{"formula": "Rh6Ca3Ge5", "sg": "No. 59", "xc": "r2SCAN", "electrons per atom (filled shells, Rh 4d)": 8.5, "band centre from the Fermi level (filled shells, Rh 4d) [eV]": -2.71, "electrons per atom (filled shells, Ge 4s)": 1.5, "band centre from the Fermi level (filled shells, Ge 4s) [eV]": -9.14, "electrons per atom (filled shells, Ge 4p)": 2.9, "band centre from the Fermi level (filled shells, Ge 4p) [eV]": -3.43}
{"formula": "Np2N", "sg": "No. 164", "xc": "r2SCAN", "electrons per atom (filled shells, Np 6d)": 1.9, "band centre from the Fermi level (filled shells, Np 6d) [eV]": -3.59, "electrons per atom (filled shells, Np 5f)": 4.4, "band centre from the Fermi level (filled shells, Np 5f) [eV]": -1.43, "electrons per atom (filled shells, N 2p)": 3.7, "band centre from the Fermi level (filled shells, N 2p) [eV]": -4.12}
{"formula": "Y2Nb3Ge4", "sg": "P21/c", "xc": "r2SCAN", "electrons per atom (filled shells, Y 4d)": 2.2, "band centre from the Fermi level (filled shells, Y 4d) [eV]": -2.33, "electrons per atom (filled shells, Nb 4d)": 4.3, "band centre from the Fermi level (filled shells, Nb 4d) [eV]": -2.05, "electrons per atom (filled shells, Ge 4s)": 1.3, "band centre from the Fermi level (filled shells, Ge 4s) [eV]": -9.00}
{"formula": "Ag(C8H6ON4S)(PF6)", "sg": "Cm", "xc": "r2SCAN+rVV10", "electrons per atom (filled shells, O 2p)": 4.8, "band centre from the valence band top (filled shells, O 2p) [eV]": -4.19, "electrons per atom (filled shells, N 2p)": 3.3, "band centre from the valence band top (filled shells, N 2p) [eV]": -5.21, "electrons per atom (filled shells, H 1s)": 0.6, "band centre from the valence band top (filled shells, H 1s) [eV]": -6.99}
{"formula": "Ac2LaNa3Te6", "sg": "No. 12", "xc": "r2SCAN+rVV10", "electrons per atom (filled shells, La 5d)": 1.8, "electrons per atom (filled shells, La 4f)": 0.2, "band centre from the valence band top (filled shells, La 4f) [eV]": -0.74, "electrons per atom (filled shells, Ac 6d)": 1.9, "electrons per atom (filled shells, Ac 5f)": 0.4, "band centre from the valence band top (filled shells, Ac 5f) [eV]": -1.94}
{"formula": "Al2PdSc3", "sg": "No. 123", "xc": "r2SCAN", "electrons per atom (filled shells, Sc 3d)": 1.9, "band centre from the Fermi level (filled shells, Sc 3d) [eV]": -2.06, "electrons per atom (filled shells, Pd 4d)": 9.3, "band centre from the Fermi level (filled shells, Pd 4d) [eV]": -3.74, "electrons per atom (filled shells, Al 3p)": 2.4, "band centre from the Fermi level (filled shells, Al 3p) [eV]": -2.66}
{"formula": "Au5RhZr6", "sg": "No. 12", "xc": "r2SCAN", "electrons per atom (filled shells, Zr 4d)": 3.1, "band centre from the Fermi level (filled shells, Zr 4d) [eV]": -2.29, "electrons per atom (filled shells, Rh 4d)": 8.3, "band centre from the Fermi level (filled shells, Rh 4d) [eV]": -2.81, "electrons per atom (filled shells, Au 5d)": 9.5, "band centre from the Fermi level (filled shells, Au 5d) [eV]": -5.35}
{"formula": "BiLaCa2O6", "sg": "No. 14", "xc": "r2SCAN", "electrons per atom (filled shells, Bi 6p)": 1.1, "band centre from the valence band top (filled shells, Bi 6p) [eV]": -3.50, "electrons per atom (filled shells, O 2p)": 5.0, "band centre from the valence band top (filled shells, O 2p) [eV]": -1.45}
{"formula": "BiAc2LiS5", "sg": "No. 36", "xc": "r2SCAN", "electrons per atom (filled shells, S 3p)": 4.7, "band centre from the valence band top (filled shells, S 3p) [eV]": -1.90}
{"formula": "Sc2SbS", "sg": "No. 160", "xc": "r2SCAN", "electrons per atom (filled shells, Sc 3d)": 1.9, "band centre from the Fermi level (filled shells, Sc 3d) [eV]": -2.47, "electrons per atom (filled shells, Sb 5s)": 1.6, "band centre from the Fermi level (filled shells, Sb 5s) [eV]": -9.35, "electrons per atom (filled shells, Sb 5p)": 3.9, "band centre from the Fermi level (filled shells, Sb 5p) [eV]": -2.42}
{"formula": "LaNb2Ir2", "sg": "I4/mmm", "xc": "r2SCAN", "electrons per atom (filled shells, Ir 5d)": 7.8, "band centre from the Fermi level (filled shells, Ir 5d) [eV]": -3.75}
{"formula": "FeBi3O6", "sg": "No. 36", "xc": "r2SCAN+U", "electrons per atom (filled shells, Bi 6s)": 1.8, "band centre from the valence band top (filled shells, Bi 6s) [eV]": -8.35, "electrons per atom (filled shells, Bi 6p)": 1.3, "band centre from the valence band top (filled shells, Bi 6p) [eV]": -3.80, "electrons per atom (filled shells, Fe 3d)": 5.7, "band centre from the valence band top (filled shells, Fe 3d) [eV]": -5.46}
{"formula": "La2IrCu3Sn4", "sg": "P-4m2", "xc": "r2SCAN", "electrons per atom (filled shells, Cu 3d)": 9.7, "band centre from the Fermi level (filled shells, Cu 3d) [eV]": -3.39, "electrons per atom (filled shells, Sn 5s)": 1.4, "band centre from the Fermi level (filled shells, Sn 5s) [eV]": -7.75, "electrons per atom (filled shells, Sn 5p)": 2.9, "band centre from the Fermi level (filled shells, Sn 5p) [eV]": -3.08}
{"formula": "C14H10IN", "sg": "Cc", "xc": "r2SCAN+rVV10", "electrons per atom (filled shells, I 5p)": 4.9, "band centre from the valence band top (filled shells, I 5p) [eV]": -2.19}
{"formula": "Rb2MnSbF6", "sg": "I4/mmm", "xc": "r2SCAN+U", "electrons per atom (filled shells, Rb 4p)": 6.0, "band centre from the valence band top (filled shells, Rb 4p) [eV]": -11.30, "electrons per atom (filled shells, Mn 3d)": 5.1, "band centre from the valence band top (filled shells, Mn 3d) [eV]": -2.73, "electrons per atom (filled shells, Sb 5s)": 1.8, "band centre from the valence band top (filled shells, Sb 5s) [eV]": -7.47}
{"formula": "PuAc2Rb3Se6", "sg": "No. 12", "xc": "r2SCAN+rVV10", "electrons per atom (filled shells, Rb 4p)": 6.0, "band centre from the valence band top (filled shells, Rb 4p) [eV]": -11.06, "electrons per atom (filled shells, Ac 6d)": 1.8, "electrons per atom (filled shells, Ac 5f)": 0.4, "band centre from the valence band top (filled shells, Ac 5f) [eV]": -2.51, "electrons per atom (filled shells, Pu 6d)": 2.0}
{"formula": "SnY2Se", "sg": "No. 141", "xc": "r2SCAN+rVV10", "electrons per atom (filled shells, Se 4p)": 4.7, "band centre from the Fermi level (filled shells, Se 4p) [eV]": -4.18}
{"formula": "MgZnGa", "sg": "C2/m", "xc": "r2SCAN", "electrons per atom (filled shells, Zn 3d)": 10, "band centre from the Fermi level (filled shells, Zn 3d) [eV]": -7.88, "electrons per atom (filled shells, Ga 4s)": 1.5, "band centre from the Fermi level (filled shells, Ga 4s) [eV]": -6.77, "electrons per atom (filled shells, Ga 4p)": 3.3, "band centre from the Fermi level (filled shells, Ga 4p) [eV]": -3.36}
{"formula": "BiZn2Pd8", "sg": "No. 12", "xc": "r2SCAN", "electrons per atom (filled shells, Bi 6p)": 3.1, "band centre from the Fermi level (filled shells, Bi 6p) [eV]": -4.33}
{"formula": "Y2H2S", "sg": "No. 164", "xc": "r2SCAN", "electrons per atom (filled shells, Y 4d)": 2.1, "band centre from the Fermi level (filled shells, Y 4d) [eV]": -3.82, "electrons per atom (filled shells, H 1s)": 1.2, "band centre from the Fermi level (filled shells, H 1s) [eV]": -5.76, "electrons per atom (filled shells, S 3p)": 4.7, "band centre from the Fermi level (filled shells, S 3p) [eV]": -5.29}
{"formula": "Ir5FeTi4", "sg": "No. 123", "xc": "r2SCAN", "electrons per atom (filled shells, Ti 3d)": 2.8, "band centre from the Fermi level (filled shells, Ti 3d) [eV]": -3.23, "electrons per atom (filled shells, Fe 3d)": 6.5, "band centre from the Fermi level (filled shells, Fe 3d) [eV]": -3.44, "electrons per atom (filled shells, Ir 5d)": 8.0, "band centre from the Fermi level (filled shells, Ir 5d) [eV]": -3.79}
{"formula": "Ag2Cd3Cl8", "sg": "C2/m", "xc": "r2SCAN+rVV10", "electrons per atom (filled shells, Ag 4d)": 9.9, "band centre from the valence band top (filled shells, Ag 4d) [eV]": -1.58, "electrons per atom (filled shells, Cd 4d)": 10, "band centre from the valence band top (filled shells, Cd 4d) [eV]": -7.19, "electrons per atom (filled shells, Cl 3p)": 5.6, "band centre from the valence band top (filled shells, Cl 3p) [eV]": -2.31}
{"formula": "Ti3B3N", "sg": "Cmcm", "xc": "r2SCAN", "electrons per atom (filled shells, Ti 3d)": 2.7, "band centre from the Fermi level (filled shells, Ti 3d) [eV]": -3.02, "electrons per atom (filled shells, B 2p)": 2.6, "band centre from the Fermi level (filled shells, B 2p) [eV]": -4.60, "electrons per atom (filled shells, N 2p)": 4.2, "band centre from the Fermi level (filled shells, N 2p) [eV]": -5.43}
{"formula": "Ga12NiPr2", "sg": "No. 125", "xc": "r2SCAN", "electrons per atom (filled shells, Ga 4p)": 2.0, "band centre from the Fermi level (filled shells, Ga 4p) [eV]": -3.80}